Calculated properties

crystal  symmetry  system  method  remark  result
kesterite Cu<sub>2</sub>ZnSnSe<sub>4</sub>  No. 82  substitutional Lu on the Sn site, 1 in every 4 substituted  DFT (r2SCAN)  -  lattice parameter a 5.685 Å; lattice parameter c 11.49 Å; ⟨d⟩ from the doped site to its 4 NNs 2.658 Å; ΔV/V (per-atom volumes) 0.485 %
trigonal In<sub>6</sub>N<sub>3</sub>PAs<sub>2</sub>  No. 157  -  DFT-PBEsol  -  lowest q = 0 optical phonon frequency ν<sub>opt</sub> (minus sign if imaginary) 50.26 cm-1
MnAu4Ag  P4/mmm  Ni substituting for Mn, 1 in 4  AM05  not the ground state; doubtful: it includes the strain energy of another functional's geometry  ΔE<sub>sub</sub> 0.27 eV
FePb2C6N6  P-3  sheet, 1 layer  HISS  -  calculated E<sub>gap</sub> 5.32 eV
ZrSn<sub>2</sub>Se<sub>6</sub> (zirconium tin selenide)  -  substitutional P on the Se site in a sheet, 1 in every 24 substituted  hybrid DFT (HSE06)  -  calculated maximum bandgap in the neighbourhood of the Fermi energy 0.692 eV; calculated occupied-unoccupied gap 0.000 eV
orthorhombic In<sub>3</sub>GaN<sub>2</sub>As<sub>2</sub>  No. 35  neutral N vacancy, 32-atom supercell, referenced to the pure elements  DFT-PBEsol  -  formation energy E<sub>f</sub> 0.33 eV
RbNbS3  Cmc21  -  DFT-PBEsol  -  calculated E<sub>gap</sub> 0.00 eV
FeRhPdZn  F-43m  (110) surface, 8.4 Å film  DFT-PBEsol  -  magnetic moment per atom 0.99 μ_B/atom
ScZr3Cu4  P4/mmm  (110) surface, 11.3 Å film  r2SCAN+SOC  -  calculated E<sub>gap</sub> 0.00 eV
orthorhombic In<sub>2</sub>Ga<sub>2</sub>P<sub>3</sub>As  No. 42  -  PBE0  -  calculated maximum bandgap in the neighbourhood of the Fermi energy 2.069 eV; calculated occupied-unoccupied gap 2.069 eV
tetragonal SrH<sub>4</sub>N<sub>2</sub>(0 0 1) surface  No. 141  10.9 Å thick film  hybrid DFT (HSE06)  -  film thickness measured between the outermost atomic centers 9.364 Å; shortest nearest-neighbor distance 1.020 Å
Fr6Ga8Sn  Cm  middle pair  DFT (r2SCAN)  -  lattice parameter a 9.279 Å; b 16.78 Å; lattice parameter c 14.33 Å; shortest Sn···Sn pair distance d<sub>min</sub> 3.942 Å
orthorhombic KNaCuS<sub>2</sub> (potassium sodium copper sulfide)  No. 36  -  PET-OMAD-S (machine-learned potential)  -  K<sub>0</sub> 36 GPa
Rh4Al  I4/m  (110) surface, 4.2 Å film  DFT (r2SCAN)  -  surface energy per unit area 2.63 J/m²
V4Ru4Ni5  I4/m  (100) surface, 13.8 Å film  DFT-PBEsol  -  DOS near E<sub>F</sub> (about ±0.2 eV) 1.011 states/eV per atom
rhombohedral Pt<sub>3</sub>Ni intermetallic  No. 166  (11-20) face, 5.4 Å thick film  hybrid DFT (HSE06)  -  calculated E<sub>gap</sub> 0.00 eV